Simulation summary

AsCuPbS₄ (space group I4̄), ordered I4̄ structure with 33% unlike-atom pairs
functional: SevenNet-0 (machine-learned potential)
formation energy: -0.15 eV/atom

TiSn2O6 (space group P-31m)
functional: DSH
calculated smallest direct gap: 5.118 eV

H₄I₄SeSn₄Te₃ (space group R3m)
functional: SCAN+rVV10
electron effective mass: 0.50 m_e

alpha-CO (space group P2₁3), uniaxial strain ε = -3.6% along [001]
functional: LDA
remark: doubtful: the cells may differ in a second way, such as a distortion that only some of them made, so their differences needn't come from the stated change
calculated smallest direct gap: 5.627 eV

N₂Zn₃ (space group Fmmm), -3.6% uniaxial deformation along [001], cell otherwise fixed
functional: r2SCAN
mean distance to the nearest neighbour: 1.906 Å
shortest distance from Zn to its first shell of neighbours: 1.802 Å
longest distance from Zn to its first shell of neighbours: 2.200 Å

Be₈HfTi₃ (space group Fmmm), lattice fixed to that of Be₈HfZr₃
functional: HISS
calculated band gap: 0.00 eV

AgBGeS₄ (space group I4̄)
functional: PBEsol
elastic Debye temperature: 302.7 K

Ag3NbSe3Te (space group R3m)
functional: HSE06
onset of strong absorption (10 per μm): 2.758 eV
reflectance at 589 nm: 20.72 %
refractive index at 589 nm: 2.671
extinction coefficient at 589 nm: 0.000
refractive index at 193 nm: 1.663
extinction coefficient at 193 nm: 1.025